Calculated properties

Within DFT-HSE06, V_N near the SiO2/GaN interface on the polar faces of GaN (5.9 Å into the GaN from interface 2 (N-face (000-1) GaN against SiO2), site bonded to 4 Ga) (remark: one site in one model; a metastable level; not converged with the cell's size; this method missed its lab check) is found to have an E_t − E_v (+3/+2), GaN of 0.56 eV, a (+3/+2) charge transition level below the CBM of GaN of 2.65 eV, a +3/+2 CTL referenced to the VBM of amorphous SiO2 of 1.63 eV and a depth of the (+3/+2) defect level below the conduction band edge of amorphous SiO2 of 5.84 eV.